First-principles data

Crystal & Space group & Functional & Modulus of elasticity in shear [GPa] & Young modulus [GPa] & Poisson's ratio σ & Crystallographic density D_x [g/cm3] & Bulk modulus B [GPa] & Universal anisotropy index (5G_V/G_R + K_V/K_R − 6) \\
\hline
As3 Cu1 O1 Sm2 & Pnma & r2SCAN & 46.1 & 118 & 0.28 & 7.34 & 90.9 & 0.52 \\
ScInS2 & R3m & r2SCAN & 25.1 & 63.4 & 0.26 & 4.09 & 44.3 & 0.68 \\
Y4Hf3O12 & P-1 & r2SCAN & 81.0 & 211 & 0.30 & 7.26 & 174 & 0.29 \\
Ba(OH)Cl·2H2O & P4/nmm & r2SCAN+rVV10 & 15.7 & 40.5 & 0.29 & 3.30 & 30.3 & 0.97 \\